Crystal & Space group & Method & Formation energy from the elements [eV/atom] \\
\hline
Nb2 Ru3 Ti2 W1 & I4mm, #107 & r2SCAN meta-GGA & -0.46 \\
RuPtGe2Si2 & R-3m & DFT (PBEsol) & -0.31 \\